Simulation summary

α-quartz SiO2(0001) covered with geminal silanols at a density of 9.7 nm⁻², band of the O-H stretch of hydrogen-bonded OH bonded to Si (the lower in wavenumber of 2 such; 2 modes per cell) at the reacting site before the step O-H* + SiMe3(NMe2) → O-SiMe3* + HNMe2, 1.4 nm² surface cell; r2SCAN+rVV10 (remark: such values missed their lab check in r2SCAN+rVV10; rough for a hydrogen-bonded group); anharmonic vibrational frequency in the Morse approximation 3171 cm-1
amorphous InGaZnO4 with 6.9 OH per nm², band of the O-H stretch of hydrogen-bonded OH bonded to In and Zr (one mode per cell) at the reacting site after the step O-ZrCl3* + H2O → O-ZrCl2(OH)* + HCl (earlier: ZrCl4 binds at O-H and loses Cl as HCl), 1.2 nm² cell; r2SCAN+rVV10 (remark: such values missed their lab check in r2SCAN+rVV10; one small patch, and a learned potential made the glass; other bonds also changed, which the equation doesn't show; the product may have lower forms; rough for a hydrogen-bonded group); anharmonic vibrational frequency in the Morse approximation 2721 cm-1
β-Si3N4(0001) with 6.0 NH2/nm² and 6.0 NH/nm², band of the N-H stretch of hydrogen-bonded NH2 bonded to Hf and Si (one mode per cell) at the reacting site before the step N-H* + N-HfCl3* → (N)2HfCl2* + HCl (earlier: HfCl4 binds at N-H and loses Cl as HCl), 1.5 nm² surface cell; r2SCAN+rVV10 (remark: such values missed their lab check in r2SCAN+rVV10; rough for a hydrogen-bonded group); anharmonic vibrational frequency in the Morse approximation 3144 cm-1